1. GaSiO3 [P-31m, no. 162], (11-20)-oriented surface, 9.4 Å thin film: HSEsol calculated bandgap 4.70 eV
2. Ti2NbSb [P4/mmm, no. 123], (110)-oriented surface, 9.7 Å thin film: r²SCAN+SOC calculated bandgap 0.00 eV
3. Cu8Al [I4/mmm, no. 139], (110)-oriented surface, 10.8 Å thin film: TM calculated bandgap 0.00 eV
4. CoNiAl6 [R3m], (11-20) surface, 4.1 Å film: r²SCAN+rVV10 calculated bandgap 0.00 eV
5. Ga3TeSeS [Cm, no. 8], free-standing 2D crystal, 1 layer thick: HSE06+D3 calculated bandgap 2.33 eV
6. PtPd5GeSi2 [Amm2, no. 38], (010)-oriented surface, 16.7 Å thin film: HSE06 calculated bandgap 0.00 eV
7. Hf4CuZn [P4/mcc, no. 124], (101)-oriented surface, 5.9 Å thin film: HSE06 calculated bandgap 0.00 eV
8. TaPd2, (001)-oriented film, thickness ~12 Å, Ag replacing the outermost Pd atoms: HSE06 calculated bandgap 0.00 eV
9. Al2Ga2PAs2Sb [P1, no. 1]: GW (G0W0 from r²SCAN) calculated bandgap 1.67 eV
10. Ti3WRu2, (110)-oriented film, thickness ~9 Å, Ir replacing the outermost Ru atoms: r²SCAN calculated bandgap 0.00 eV
11. NbVAu [Cmmm]: HSE06 calculated bandgap 0.00 eV
12. CoAg2Cu [R3m], (11-20) surface, 8.1 Å film: HSE06 calculated bandgap 0.00 eV
13. CaYSeS [R3m]: HISS calculated bandgap 0.00 eV
14. Ti2TaNbN4 [I4/mmm, no. 139], (100)-oriented surface, 10.8 Å thin film: r²SCAN calculated bandgap 0.00 eV
15. Zr2WGe2 [P4/mbm, no. 127], (100)-oriented surface, 13.6 Å thin film: TASK calculated bandgap 0.00 eV
16. In6NSb3As2 [Cm, no. 8]: HSE06 calculated bandgap 0.00 eV